LaCoSn5 (P4/mmm)
functional: PBEsol
lowest optical phonon at the zone centre (negative if imaginary): 40.04 cm⁻¹

RbKPdBr4 (No. 47), under +2.25% shear between [001] and [100]
functional: PBEsol
lowest optical phonon at the zone centre (negative if imaginary): 47.96 cm⁻¹

Mg2LaS3 (No. 164)
functional: r2SCAN
lowest optical phonon at the zone centre (negative if imaginary): 106.8 cm⁻¹

PdAg7 (No. 225)
functional: GFN1-xTB (tight binding)
lowest optical phonon at the zone centre (negative if imaginary): 78.63 cm⁻¹

GeSiO4 (No. 47)
functional: PBEsol
lowest optical phonon at the zone centre (negative if imaginary): 158.9 cm⁻¹
mean lattice thermal conductivity at 300 K: 36.05 W/(m K)
mean lattice thermal conductivity at 300 K with a single isotope of each element: 37.63 W/(m K)

LiTaIrIn (No. 216)
functional: PBEsol
lowest optical phonon at the zone centre (negative if imaginary): 148.8 cm⁻¹
mean electronic relative permittivity: 20.84
long-wavelength refractive index (mean over directions): 4.565
birefringence (extraordinary less ordinary index): 0.000

Mo5Ru3 (No. 123)
functional: PBEsol
lowest optical phonon at the zone centre (negative if imaginary): -77.91 cm⁻¹

TiTaCu (P4/nmm), at 3 GPa
functional: EAM (force field)
lowest optical phonon at the zone centre (negative if imaginary): 91.79 cm⁻¹